monoclinic HfO2(010) sandwiched between Mo(110) electrodes with 5.6 additional O atoms/nm², Mo atom (bonded to 1 N at 1.90 Å and 10 Mo at 2.59 to 3.36 Å; bonded to the added N; in the electrode's outer plane) at N on O's site (1.7 Å into the monoclinic HfO2(010) from the electrode's outer plane) in a stack | r2SCAN ΔSCF (remark: atoms' shifts narrowly missed their lab check; one small model of the interface) | ΔE_B(Mo 3d) relative to the same atom in the defect-free system 0.10 eV
2H-MoS2 in P63/mmc, C on S's site next to Re on Mo's site, 2H polytype, at the measured lattice, charge +1, atom: Mo with 1 C at 2.01 Å and 5 S at 2.41 to 2.44 Å, 2.0 Å from the defect | r2SCAN ΔSCF (remark: such values missed their lab check, which had only other elements) | Mo 3d core-level binding energy shift from the defect-free crystal 0.30 eV | initial-state contribution to the Mo 3d core-level shift relative to the perfect crystal 0.29 eV | final-state term of the Mo 3d CLS (referenced to the defect-free bulk) 0.01 eV
Mo(110)/a-SiO2/Mo(110) (+1.8 O/nm²), Mo atom (bonded to 1 N at 2.14 Å, 8 Mo at 2.58 to 3.19 Å and 1 Si at 2.58 Å; bonded to the added N; in the electrode's outer plane) at N on O's site (1.5 Å outside the electrode's outer plane) in a stack | PBEsol ΔSCF on r2SCAN geometries (remark: atoms' shifts narrowly missed their lab check; one small model of the interface; the stack has a lower, rebuilt form) | ΔE_B(Mo 3d) relative to the same atom in the defect-free system -0.16 eV | initial-state term of ΔE_B(Mo 3d) relative to the same atom in the defect-free model -0.21 eV | final-state (screening) contribution to the Mo 3d binding energy shift relative to the same atom in the defect-free structure 0.05 eV
amorphous Al2O3 between Mo(110) electrodes with 6.2 more O per nm², Mo atom (bonded to 2 O at 2.02 to 2.19 Å and 7 Mo at 2.55 to 3.16 Å; bonded to the added O; in the electrode's outer plane) at interstitial O (1.1 Å outside the electrode's outer plane) in a stack | PBEsol ΔSCF on r2SCAN geometries (remark: atoms' shifts narrowly missed their lab check; one small model of the interface; the stack has a lower, rebuilt form) | ΔE_B(Mo 3d) relative to the same atom in the defect-free system 0.16 eV | initial-state term of ΔE_B(Mo 3d) relative to the same atom in the defect-free model 0.19 eV | final-state (screening) contribution to the Mo 3d binding energy shift relative to the same atom in the defect-free structure -0.03 eV
amorphous Al2O3 on monolayer MoS2, Mo atom (bonded to 5 S at 2.36 to 2.38 Å; 2.4 Å from the defect's centre; 3.0 Å into the monolayer MoS2 from the other interface) at an S vacancy (charge 0; 1.6 Å into the monolayer MoS2 from the interface) in a stack | r2SCAN ΔSCF on HSE06+D3(BJ) geometries (remark: atoms' shifts narrowly missed their lab check; one small model of the interface) | ΔE_B(Mo 3d) relative to the same atom in the defect-free system -0.11 eV